Simulation summary

| Crystal | Symmetry | System | Theory | Remark | Result | lab value |
|---|---|---|---|---|---|---|
| PbGeO4 | Cmmm | - | DFT-PBE | - | lattice constant a 6.703 Å; lattice constant b 6.848 Å; lattice constant c 3.172 Å; density 7.841 g/cm³; mean distance to the nearest neighbour 1.971 Å; shortest distance between two atoms 1.897 Å | - |
| InCo | Pm-3m | (110) surface, 8.7 Å film | vdW-DF-cx | - | density of states within about 0.2 eV of the Fermi level 1.077 states/eV per atom; spin polarisation near the Fermi level -36.96 %; largest spin moment on one atom 0.625 μB | - |
| WPb$_2$ (0001) | P6$_2$22 | 12.7 Å thin film | DFT (LDA) | doubtful: it includes the strain energy of another functional's geometry | surface energy 0.77 J/m2 | - |
| Y$_4$C$_4$I$_3$Br | - | 2D sheet | DFT-PBE | doubtful: it includes the strain energy of another functional's geometry | energy of mixing from YCI and YCBr as such sheets 1.052 meV/atom | - |
| MoP$_2$ (100) | C2/m | 3.7 Å thin film | DFT-PBEsol | - | surface energy 1.68 J/m2 | - |
| Fe$_3$CoB$_2$ | Fmm2 | neutral Fe vacancy (next to 4 B, 3 Co and 8 Fe), +1.6% biaxial strain in the (010) plane ({110} in the parent tetragonal cell), 24-atom supercell | DFT (LDA) | - | density of states within about 0.4 eV of the Fermi level 0.981 states/eV per atom; spin polarisation near the Fermi level -8.64 %; net spin moment of the cell 17.12 μB; largest spin moment on one atom 1.628 μB | - |
| ScAlO$_3$ | R3c | - | HSE06+D3(BJ) | - | calculated widest gap near the Fermi level 6.717 eV; calculated gap between filled and empty levels 6.717 eV | - |
| CoFe | - | film with its surfaces parallel to the (010) planes, film thickness ~10 Å, {110}-oriented with respect to the parent cubic axes, W in place of the outermost Fe | DFT-PBE | - | net magnetic moment 1.35 μB/atom | - |
| SnSiGe$_2$ (11$\bar{2}$0) | P3m1 | 6.2 Å layer with hydrogen surface passivation | DFT-PBE | - | distance between the film's outermost nuclei other than H 4.329 Å; shortest distance between two atoms other than H 2.428 Å | - |
| Mo$_4$S$_3$Se$_5$ | P3m1 | - | DFT-PBEsol | - | calculated widest gap near the Fermi level 0.321 eV; calculated gap between filled and empty levels 0.321 eV | - |
| rhombohedral MoS$_2$ | - | - | PET-OMAD-S+D3(BJ) (machine-learned potential) | - | formation energy -1.09 eV/atom | MoS2 (P63/mmc): formation enthalpy = -275.4 kJ/mol (298 K) |
| Hg$_4$TeSe$_3$ | P$\bar{4}$3m | - | DFT (LDA) | doubtful | shear modulus (Hill average) 11.63 GPa; Young's modulus (Hill average) 32.55 GPa; Poisson's ratio (Hill average) 0.400; longitudinal speed of sound in a polycrystal 2.913 km/s; transverse speed of sound in a polycrystal 1.191 km/s; elastic Debye temperature 129.8 K | - |
| TlAlF4 | I4/mcm | O substituting for F (1-fold site), 1 in 16 | DFT-PBE | doubtful | net spin moment of the cell 1 μB | - |
| SnS$_2$ | Fd$\bar{3}$m | - | DFT-r2SCAN | - | volume 23.7 Å³/atom | - |
| LiNbO3-type MgSiO$_3$ | - | neutral Si vacancy, 40-atom simulation cell, with respect to the elemental phases | DFT-r2SCAN | - | formation energy 13.86 eV | - |
| cubic ZrN (001) | - | 18.2 Å thin film | DFT-PBEsol | - | mean distance to the nearest neighbour 2.241 Å; distance between the film's outermost nuclei 16.06 Å; shortest distance between two atoms 2.150 Å | - |
| In | R-3m | (10-11) surface, 5.8 Å film | DFT-PBE | - | mean distance to the nearest neighbour 3.263 Å; distance between the film's outermost nuclei 2.866 Å; shortest distance between two atoms 3.263 Å | - |
| GeSiO4 | Cmmm | (010) surface, 9.2 Å film | DFT (LDA) | - | calculated smallest direct gap 1.994 eV | - |
| PbCdI4 | P2/m, No. 10 | 2D sheet, thickness of 2 layers | DFT-HSE06 | - | calculated smallest direct gap 3.317 eV | - |
| cubic K$_3$Sb (110) | - | 14.5 Å thin film | optB88-vdW | doubtful: it includes the strain energy of another functional's geometry | surface energy 0.44 J/m2 | - |
| NaSmS2 | R-3m | - | DFT (LDA) | - | density of states within about 0.2 eV of the Fermi level 2.269 states/eV per atom; mean Fermi velocity 0.626 10⁵ m/s; spin polarisation near the Fermi level 100 %; largest spin moment on one atom 5.157 μB | - |
| InSbSTe$_2$ | R3m | - | r²SCAN+D3(BJ) | - | lattice constant a 4.134 Å; lattice constant c 29.25 Å | - |
| HfZrO4 | Pc | - | DFT-PBEsol | - | lattice constant a 5.056 Å; lattice constant b 5.034 Å; lattice constant c 5.240 Å; density 8.310 g/cm³; mean distance to the nearest neighbour 2.063 Å; β of the conventional cell 90.16 ° | - |
| HfNbCN | P$\bar{6}$m2 | B substitutional on C, sublattice concentration 1/8 | DFT-r2SCAN | - | density of states within about 0.4 eV of the Fermi level 0.142 states/eV per atom | - |